Calculated properties

gaseous ZrS2, name: zirconium disulfide by ωB97M-V//ωB97X-D3(BJ) => S 3p weight in the hole orbital created by vertical ionization 95 %, rms radius of the hole orbital for vertical ionization 2.2 Å
a 3-atom Ru cluster on Mo(110), lowest flat-lying form by r²SCAN+rVV10 => minimum Ru–Ru distance within the cluster 2.83 Å, d_min to surface Mo 2.35 Å, total Bader charge of the cluster -1.63 e, Hirshfeld net spin population N↑ − N↓ of the cluster 0.0 μ_B, adhesion energy relative to the free cluster frozen in its supported geometry (positive = bound) 15.87 eV
neutral complex [In(HO2)3(H2O)3] in water, octahedral, singlet, ligand bound by 3 O, protonated at O ×3; ligand, in any protonation state: peroxide by ωB97M-V/SMD//B3LYP-D4 with no outer waters => IAO charge on In 1.55 e, average HO2 ligand charge (IAO) -0.62 e, average H2O ligand charge (IAO) 0.11 e, intrinsic atomic orbital (IAO) charge of the most positive hydrogen 0.432 e
amorphous In-Ga-Zn-O (In:Ga:Zn = 2:3:1), Ga atom (bonded to 4 O at 1.79 to 1.88 Å) (the higher in coupling of 2 such), sample 2, generated by quenching, no defect introduced by r2SCAN (remark: such values missed their lab check; a learned potential made the glass) => C_Q(⁷¹Ga) -22.8 MHz, η (EFG) 0.65
the reaction C2H2* → 2 CH* on Ni/Si-terminated NiSi(111) by harmonic transition-state theory on r²SCAN+rVV10//rev-vdW-DF2 (remark: the same calculation in rev-vdW-DF2 missed its lab check on barriers) => log10 of the forward rate constant in s⁻¹ at 200 °C -4.9, log10 of the forward rate constant in s⁻¹ at 300 °C -1.7, log10 of the forward rate constant in s⁻¹ at 400 °C 0.5, log10(k_rev/s⁻¹) at 300 °C, per site at unit coverages -1.2, log10 of the reactive uptake coefficient per gas-surface collision at T = 300 °C 0.0
surface-fluorinated β-Ga2O3(010), 11.6 F nm⁻², reaction Ga* + 3 F* + 2 HCl(g) → Ga vacancy + GaFCl2(g) + 2 HF(g) at a top Ga atom (originally bonded to 3 F and 2 O), surface unit cell of 1.37 nm² by RPBE//r²SCAN+rVV10 (remark: r2SCAN+rVV10 missed its lab check on which materials etch; the surface is metastable, as it has a lower form) => overall energy of reaction per atom etched 1.45 eV
Pca2_1 Hf0.5Zr0.5O2(111) ferroelectric capacitor with Pt(111) electrodes under short-circuit boundary conditions, 4-cation-layer film, cation-ordered, fcc Pt electrodes strained to the film's lattice, monodomain, sharp interfaces, polarization referenced to the cubic fluorite phase by r²SCAN+rVV10 (remark: not checked against measurements) => minimum principal strain of the electrode matched to the film (tensile positive) -3.1 %, principal strain ε_max of the electrode constrained to the film lattice (negative if compressive) -0.5 %
yttrium-doped ZrO2, monoclinic P21/c polymorph, 12.5% cation-site substitution, 3.12% of O sites vacant as compensation, epitaxial constraint: polar phase (001), biaxial strain +2%, orientation of lowest energy for this phase, 1 SQS, Zr28Y4O62 by r²SCAN+rVV10 => cell volume per cation 35.87 Å3, mean in-plane stress (tensile positive) 0.7 GPa
InGaZnO4 with an amorphous structure, reaction Zn-O + H2O → Zn-OH + H-O of one molecule with one Zn-O bond, at one 1.99 Å bond picked for a low product, with the attacked Zn bonded to 4 O, and the leaving O to 1 Ga, 1 Zn and 1 In at angles of 100° and 116° to the bond, in the product by r²SCAN+rVV10 (remark: a learned potential made the glass; other bonds change too; the molecule falls apart with no barrier) => q_Bader(attacked Zn) 1.30 e, AIM charge on the departing oxygen atom -1.31 e, QTAIM charge of the molecule's O atom -1.32 e, transferred-H Bader charge 0.65 e
amorphous Si3N4 with 4.3 NH2 and 4.3 NH per nm², MoOF4 adsorbed on a full inhibitor layer of acetic acid (bound by AcOH + NH2* → C2H3O2* + NH3; 4.3 per nm²), 1.16 nm² cell by HSE06-D3(BJ)//r²SCAN+rVV10 (remark: not checked against measurements; one patch of a glass that a learned potential made; the slab has a lower form) => molecular E_ads, negative for exothermic adsorption -1.22 eV
hydroxylated α-Al2O3(0001), with 15.3 bridging OH per nm², after adsorbing 4.4 HCl per nm², 1.37 nm² cell by r²SCAN+rVV10 => E_vac(modified) − E_vac(unmodified), each relative to the potential deep in the slab 2.97 eV
tetragonal (P42/nmc) HfO2 with Ni on 6.25% of the cation sites and compensating vacancies on 3.12% of the O sites, stress-free, one quasi-random Hf30Ni2O62 cell by r2SCAN (remark: the same calculation in r2SCAN+rVV10 missed its lab check; the tetragonal cell is distorted, and is tetragonal only on average) => energy relative to the polar orthorhombic Pca2_1 phase 14.9 meV per formula unit
niobium selenide (Nb3Se4) [P63/m], r2SCAN-relaxed structure by r2SCAN => G/A (ballistic) across (0001) 0.299 ×10¹⁵ S/m², G/A (ballistic) across (10-10) 0.0529 ×10¹⁵ S/m², G/A (ballistic) across (11-20) 0.0522 ×10¹⁵ S/m², G/A (ballistic) across (10-11) 0.279 ×10¹⁵ S/m²
diamond cubic Si [Fd-3m], interstitial Au, charge +1 by PBEsol (partly with r²SCAN force constants) + T-matrix (remark: not checked against measurements; from a small supercell, whose images affect the defect strongly; rough, as an atom is too loosely held to be harmonic) => phonon-scattering resonance frequency f_res 0.40 THz
indium phosphide (InP) [F-43m], substitutional Ge on the In sublattice at an anti-phase boundary on (110), translated along the interface relative to the ideal geometry, total charge +1 by PBEsol on r²SCAN geometries (remark: not checked against measurements; the reference site may not be converged) => segregation energy at the site closest to the fault plane (negative = bound) -0.344 eV
[SbOF(OH)4]²⁻ dianion in the aqueous phase, octahedral coordination, spin singlet by ωB97M-V/SMD//B3LYP-D4 with no outer waters => energy of the highest occupied molecular orbital -9.430 eV, LUMO energy level (E_LUMO, potentially a diffuse state) 0.558 eV, solvation energy from a continuum solvent model -937.2 kJ mol⁻¹, electric dipole moment with respect to the center of mass 2.67 D